First-principles data

Within DFT-HSE06, a complex of an oxygen atom occupying a carbon lattice site and an oxygen atom occupying a carbon lattice site in 4H-silicon carbide (global-minimum configuration found for each charge state) (remark: not checked against measurements) is found to have a transition level above the valence band top at a hydrostatic volume change of -1.5% (0/-1) of 3.088 eV, a transition level above the valence band top at a hydrostatic volume change of +1.5% (0/-1) of 3.095 eV and a transition level above the valence band top at -2% biaxial strain in the (001) plane (0/-1) of 2.955 eV. Within DFT-r2SCAN, an O atom (bonded to 2 In and 1 Ga; 3.82 Å from the defect) at an O vacancy holding two H (charge +2; as one H on metal and a hydroxyl; the missing O was bonded to 3 In and 1 Ga; nearest metals Ga at 1.9 Å, In at 2.3 Å, In at 2.4 Å, In at 2.6 Å and In at 3.5 Å) in amorphous InGaZnO4 of low density (5.53 g/cm³) (remark: not checked against measurements; a learned potential made the glass; includes a lasting rearrangement of the glass; without the cell's charged background, about 0.2 eV higher per unit of positive charge; with the core hole its sign may differ) is found to have an initial-state O 1s binding-energy shift (relative to its element's mean in the defect-free film) of -0.10 eV and an initial-state O 1s binding-energy shift (relative to the same atom without the defect) of 0.19 eV. Within r2SCAN+rVV10 on rescaled rev-vdW-DF2 geometries, Ag-substituted Cu(111) (one host atom replaced in the top layer) (remark: the same calculation in rev-vdW-DF2 missed its lab check on pure metals) is found to have a substitution energy (Ag taken from solid Ag, Cu returned to solid Cu) of -0.02 eV and a segregation energy (from the like site 4.1 Å deep, negative if this site is favored) of -0.56 eV. Within PBEsol in Quantum ESPRESSO on r2SCAN+rVV10 geometries, a free-standing β-Ga2O3 (010) slab (C2/m phase) with 5 cation layers (12.2 x 3.0 x 5.8 Å reference cell for hkl, uncovered surfaces) (remark: not checked against measurements; it may have no barrier to the lower form; only metastable) is found to have a surface energy (mean of both faces) of 1.58 J/m². Within RPBE//rev-vdW-DF2, the reaction Ir(cod)(Cp)* + O* → Ir(cyclo[CCHCHCHCH])(cod)* + OH* on Ir(111) (cod: 1,5-cyclooctadiene) (remark: a lower path, on which other bonds change too, may exist; only an estimate, as no saddle converged) is found to have an activation barrier from the separately adsorbed reactants of 0.60 eV. Within PBE0-D3(BJ)//ωB97X-D3(BJ), gaseous ReI (name: rhenium monoiodide) (remark: not checked against measurements; a ground state's spin is unsure; probably a little low, as the bonds to iodine come out too short) is found to have a vertical electron affinity of 1.69 eV. Within PBE0-D3(BJ)/SMD//B3LYP-D4, OH⁻ attack on a Si(GeH3)2F-GeH3 cluster representing SiGe with Si–Ge bond rupture in aqueous medium (3 additional explicit water molecules, 1 M etchant, associative mechanism) (remark: this method missed its lab check; the change with temperature is unreliable; ωB97M-V's barriers for Ge and SiGe are far above those from measured etch rates) is found to have a log10 of the Eyring rate per bond in s⁻¹ (80 °C, 1 mol/L of etchant) of 5.8. copper adatom on free-standing single-layer 1T-SnS2 was studied in DFT-HSE06 (remark: such sites, shapes and spins missed their lab check), where its net spin moment (charge -1) equals 0.0 μB, its distance from the Cu atom to its nearest neighbour, S (charge -1) equals 2.27 Å, its height of the Cu atom above the sheet's outer atomic plane (charge -1) equals 0.26 Å and its Bader charge of the Cu atom (charge -1) equals 0.42 e. Within PBE0-D3(BJ)//ωB97X-D3(BJ), O atom loss from gaseous WO2(OH)2 to form WO(OH)2 (remark: not checked against measurements) is found to have a bond dissociation energy at 0 K of 7.01 eV. A complex of a magnesium atom occupying a gallium lattice site and a vacant nitrogen site in wurtzite gallium nitride (charge +1, spin 1/2, about Cs symmetry, nucleus: Ga with 4 N at 1.93 to 1.98 Å, 3.06 Å from the atom with the most spin, mean of 2 alike, the higher in isotropic coupling's size of 2 such) was studied in DFT-HSE06 (remark: this charge is never the stable one; rough, as it's sensitive to the k-mesh; the isotropic part lacks core polarization), where its isotropic ⁶⁹Ga hyperfine coupling a equals 24.8 MHz and its axial ⁶⁹Ga hyperfine coupling b (A∥ = a + 2b) equals 1.67 MHz. HfCl4 adsorbed on a full inhibitor layer of butanethiol (bound by BuSH → C4H9S* + ½ H2; 5.9 per nm²), less one molecule per cell, on bare Mo(110) (1.54 nm² cell) was studied in r2SCAN+rVV10 (remark: not checked against measurements; it binds more strongly between the inhibitors; the adsorbed precursor has a lower state, perhaps behind a barrier), where its molecular adsorption energy (negative if bound) equals -0.37 eV. Within PBE0-D3(BJ), the gas-phase reaction Se(OMe)2 → SeH(OMe) + HCHO (remark: not checked against measurements) is found to have an activation enthalpy at 298 K (one step) of 178.7 kJ/mol and an activation entropy at 298 K and 1 bar (one step) of -7 J/(mol K).